Crystal; Case; Functional; Mean distance to the nearest neighbour [Å]; Distance between the film's outermost nuclei [Å]; Shortest distance between two atoms [Å]
monteponite (CdO); (001) surface plane, 9.6 Å thick film; GGA-PBE; 2.379; 7.165; 2.374